Within transition-state theory on rev-vdW-DF2//r2SCAN+rVV10, the reaction O-H* + PH3 → O-PH2* + H2 on methylated a-SiO2 (SiOCH model) with 2.8 Si-CH3 and 1.4 OH per nm² (surface cell area 1.45 nm², p = 10 Pa) (remark: this method missed its lab check on sticking probabilities; one patch of a glass that a learned potential made; the slab may have a lower form) is found to have a log10 of the net turnover frequency in s⁻¹ at 150 °C, neglecting competing reactions of -28.0, a log10 of the net turnover frequency in s⁻¹ at 250 °C, neglecting competing reactions of -22.4, a log10 of the net turnover frequency in s⁻¹ at 350 °C, neglecting competing reactions of -18.6 and a log10 of the net turnover frequency in s⁻¹ at 450 °C, neglecting competing reactions of -15.9. Within HSE06 on r2SCAN+rVV10 geometries, HfO2:Ba (Pca2₁, 3.12% cation-site substitution, 1.56% of O sites vacant for charge balance) (in-plane cell vectors of the polar phase's (001) plane scaled by 0% biaxial strain, own orientation of lowest energy, one special quasi-random Hf31BaO63 cell) (remark: not checked against measurements) is found to have an energy difference from the polar Pca2_1 film, E − E_film(Pca2_1) of 0.0 meV per formula unit. Within r²SCAN, an O atom (bonded to 3 Ga and 1 Zn; 2.86 Å from the defect) at an O vacancy (charge 0; the missing O was bonded to 2 In and 1 Ga; nearest metals In at 1.7 Å, In at 1.8 Å, Ga at 2.2 Å, Ga at 2.9 Å and In at 3.4 Å) in underdense amorphous InGaZnO4 of density 5.24 g/cm³ (remark: not checked against measurements; a learned potential made the glass; with the core hole its sign may differ) is found to have an initial-state oxygen 1s core-electron binding energy minus its mean value in the film without defects of 0.66 eV and an initial-state chemical shift of the O 1s XPS binding energy from the same atom's defect-free value of -0.22 eV. the Cu vacancy on fcc Cu(111) (ideal cut) was studied in r²SCAN (remark: not checked against measurements), where its attempt frequency (Vineyard) equals 7.6 THz and its absolute value of the transition-state imaginary frequency equals 2.6 THz. an antiparallel bilayer of MgCl2 on H-MoTe2 in AbA CbA stacking (sites lettered from the bottom, anions in capitals, strained to a common lattice) was studied in optB86b-vdW (remark: not checked against measurements), where its valence band edge Ev relative to the vacuum above the top surface equals -4.892 eV and its conduction band edge with respect to the vacuum level above the slab equals -3.821 eV. An O atom (bonded to 3 In at 2.05 to 2.09 Å) in amorphous In2O3 (defect-free, quenched sample 1) was studied in r²SCAN (remark: such values missed their lab check; a learned potential made the glass), where its electric quadrupole coupling constant C_Q of the O-17 nucleus equals 5.22 MHz and its asymmetry parameter of the nuclear quadrupole interaction equals 0.25. Within transition-state theory on r2SCAN+rVV10, the reaction HfCp(NMe2)3 → Hf(C5H5)(NMe2)2* + NMe2* (HfCp(NMe2)3 = (cyclopentadienyl)tris(dimethylamido)hafnium) at a full inhibitor layer of ethanol (bound by EtOH → C2H5O* + ½ H2; 6.7 per nm²), less one molecule per cell, on clean (110) surface of tungsten (surface cell area 1.48 nm², p = 10 Pa) (remark: not checked against measurements; a higher saddle may lie on the way; an unconfirmed saddle; the reference layer relaxed to a lower form; with estimated vibrations) is found to have a base-10 logarithm of the Arrhenius A factor for reaction from the adsorbed precursor state in s⁻¹ at 250 °C of 8.2 and a base-10 logarithm of the unimolecular rate constant from the adsorbed state in s⁻¹ at 250 °C of -23.2. YNi2Al3 in P6/mmm (r2SCAN structure) was studied in r2SCAN + Boltzmann transport with a constant relaxation time (remark: this method missed its lab check on Hall coefficients for a constant mean free path; the mean Hall coefficient's sign depends on the scattering that is assumed), where its ordinary Hall coefficient R0 at 295 K in a weak field parallel to a (negative for electron-like carriers) equals 3.18 ×10⁻¹⁰ m³/C, its low-field ordinary Hall coeff. (295 K, B ∥ c, n-type negative) equals -1.50 ×10⁻¹⁰ m³/C and its directionally averaged low-field Hall coefficient R0 at T = 295 K equals 1.62 ×10⁻¹⁰ m³/C.